Simulation summary

## beryllium diphosphide (BeP₂) (space group No. 141)
PBE results
magnetization M: 0.00 μ_B/atom